Computed values

Rb2TaNbO6 [Pmm2], at 20 GPa by GW (G0W0 from PBE) -> calculated band gap 2.91 eV
Mn3Co6Ga2Sn [P-3m1, No. 164], -3.6% strain applied along the [0001] axis by CHGNet 0.3.0 (machine-learned potential) -> volume 12.2 Å³ per atom
B4 ZnO, uniaxial ε_[1-100] = +2%, ε⊥ = 0 by PW91 -> lowest optical phonon at the zone centre (negative if imaginary) 90.94 cm⁻¹
PdReS4 [P2/m, No. 10] by DFT (LDA) -> formation energy -0.46 eV per atom
Be3MgO4 [I-42m] by DFT-PBE -> volume 8.1 Å³ per atom
W2Mo2S5Se3 [P3m1], +3% biaxial strain in the (0001) plane, other dimensions held by DFT (LDA) (remark: doubtful: the gap is so narrow that the bands may be crossed or inverted) -> calculated smallest direct gap 0.414 eV
W6CoPt [P4/mmm, No. 123] by DFT-PBEsol -> net magnetic moment 0.01 μB per atom
ordered TlGaS0.5Se1.5 [P3m1, No. 156] by optB88-vdW -> formation energy -0.37 eV per atom